Computed values

Compound, Symmetry, Case, Theory, Remark, Static dielectric constant
CaAl2S4, I422, +1.6% uniaxial strain along [100], DFT (PBEsol), -, 12.5
LuTa3O9, Pnma, -, DFT (r2SCAN), -, 39.6
Zr5SnN8, F-43m, -, DFT (PBEsol), doubtful, 75.0
CsLuTe2, P63/mmc, -, DFT (PBEsol), -, 13.2